Calculated properties

We ran r²SCAN+rVV10 on a zirconium substitutional on vanadium (Zr_V) in Ru3V2 (I4/mmm) (on 1 of 10 sublattice sites) and found that its DOS within ~0.4 eV of EF is 0.785 states/eV per atom.